Computed values

r²SCAN run on amorphous Sn80Hf20 oxide (remark: a learned potential made the glass) finished: static dielectric constant = 15.0
r²SCAN run on glassy SiAlYON (26.5 at.% Si, 6.8 at.% Al, 6.8 at.% Y, 32.9 at.% O and 27 at.% N) (remark: a learned potential made the glass) finished: static dielectric constant = 10.2
r²SCAN run on glassy Se-As-In (37 at.% As and 15 at.% In, balance Se) (remark: a learned potential made the glass) finished: static dielectric constant = 15.5
r²SCAN run on amorphous Zn80Ga14In6 oxide (remark: a learned potential made the glass) finished: static dielectric constant = 12.5
r²SCAN run on glassy tin zinc hafnium indium oxide (Zn/(Sn+Zn+Hf+In) = 0.25, Hf/(Sn+Zn+Hf+In) = 0.19, In/(Sn+Zn+Hf+In) = 0.18) (remark: a learned potential made the glass) finished: static dielectric constant = 15.6
r²SCAN run on amorphous La75Si25 oxide (remark: a learned potential made the glass) finished: static dielectric constant = 20.5
r²SCAN run on amorphous Sn14Se86 (remark: a learned potential made the glass) finished: static dielectric constant = 10.5
r²SCAN run on amorphous Al31Ba25Si25B19 oxide (remark: a learned potential made the glass) finished: static dielectric constant = 7.87
r²SCAN run on glassy hafnium lanthanum oxide (La/(Hf+La) = 0.42) (remark: a learned potential made the glass) finished: static dielectric constant = 22.7
r²SCAN run on amorphous Ta78Hf17Si5 oxide (remark: a learned potential made the glass) finished: static dielectric constant = 19.5
r²SCAN run on glassy silicon boron aluminum lanthanum oxide (B/(Si+B+Al+La) = 0.24, Al/(Si+B+Al+La) = 0.22, La/(Si+B+Al+La) = 0.17) (remark: a learned potential made the glass) finished: static dielectric constant = 7.84
r²SCAN run on glassy Te-Ge-Se (33 at.% Ge and 32 at.% Se, balance Te) (remark: a learned potential made the glass) finished: static dielectric constant = 16.7
r²SCAN run on glassy silicon boron phosphorus germanium oxide (B/(Si+B+P+Ge) = 0.21, P/(Si+B+P+Ge) = 0.13, Ge/(Si+B+P+Ge) = 0.07) (remark: a learned potential made the glass) finished: static dielectric constant = 4.12
r²SCAN run on glassy aluminum hafnium tantalum oxide (Hf/(Al+Hf+Ta) = 0.35, Ta/(Al+Hf+Ta) = 0.27) (remark: a learned potential made the glass) finished: static dielectric constant = 14.9
r²SCAN run on glassy Te-Ge-P-Si (32 at.% Ge, 14 at.% P and 10 at.% Si, balance Te) (remark: a learned potential made the glass) finished: static dielectric constant = 23.8
r²SCAN run on glassy tantalum hafnium niobium magnesium oxide (Hf/(Ta+Hf+Nb+Mg) = 0.27, Nb/(Ta+Hf+Nb+Mg) = 0.1, Mg/(Ta+Hf+Nb+Mg) = 0.08) (remark: a learned potential made the glass) finished: static dielectric constant = 18.8